DFT results

[TASK on r2SCAN geometries] GaAs (F-43m) with F on 3.12% of the As sites (6.9×10²⁰ cm⁻³), periodically repeated neutral impurities of C_2v symmetry, r2SCAN lattice of the pure host, spin-orbit coupling not included (remark: not checked against measurements): ΔE_V on doping (host-core aligned) = -0.081 eV, Bloch character retained by the valence band edge = 87 %, F-projected weight of the valence-band edge = 0.3 %, energy shift of the bottom of the conduction band on doping, with the cores of the host atoms lined up = 0.081 eV, Bloch character retained by the conduction band edge = 81 %, atom-projected weight of F at the conduction band edge E_C = 0.1 %
[LAK on r2SCAN geometries] cubic diamond (Fd-3m) with 0.781% substitution of C by Si (dopant density 1.4×10²¹ cm⁻³), neutral dopants in a periodic supercell, undoped r2SCAN lattice parameters, without SOC (remark: not checked against measurements): ΔE_V on doping (host-core aligned) = 0.077 eV, Bloch character retained by the valence band edge = 96 %, Si-projected weight of the valence-band edge = 2.2 %, energy shift of the bottom of the conduction band on doping, with the cores of the host atoms lined up = -0.025 eV, Bloch character retained by the conduction band edge = 98 %, atom-projected weight of Si at the conduction band edge E_C = 2.6 %
[r2SCAN] InAlP2:Se (space group P-4m2) with Se substituting 1.56% of P, [Se_P] = 3.4×10²⁰ cm⁻³, ordered alloy supercell, periodic charge-neutral doping, pristine r2SCAN lattice constants, SOC not included (remark: not checked against measurements): ΔE_V on doping (host-core aligned) = -0.023 eV, Bloch character retained by the valence band edge = 98 %, Se-projected weight of the valence-band edge = 0.5 %, energy shift of the bottom of the conduction band on doping, with the cores of the host atoms lined up = -0.037 eV, Bloch character retained by the conduction band edge = 94 %, atom-projected weight of Se at the conduction band edge E_C = 2.1 %
[r2SCAN] Ge-substituted GaSb (F-43m, 1.56% Ge occupancy on the Ga site, 2.7×10²⁰ cm⁻³), neutral dopants in a periodic supercell, lattice constants fixed at the undoped r2SCAN+rVV10 values, without SOC (remark: not checked against measurements): ΔE_V on doping (host-core aligned) = -0.021 eV, Bloch character retained by the valence band edge = 100 %, Ge-projected weight of the valence-band edge = 0.2 %